| crystal | case | method | remark | Hf-177 isotropic HFCC [MHz] | ¹⁷⁷Hf dipolar HFC A_dip (A∥ = A_iso + 2A_dip) [MHz] |
|---|---|---|---|---|---|
| baddeleyite-type hafnium oxide | F substitutional on O (FO), charge 0, spin 1/2, on the O site with 3 Hf at a mean 2.08 Å, about C1 symmetry, nucleus: Hf with 7 O at 2.06 to 2.28 Å, 3.27 Å from the atom with the most spin | PBEsol on HSE06 geometries | hardly checked against measurements for such a metal; the orbital term is left out, and may be large; the isotropic part lacks core polarization | -0.18 | 2.56 |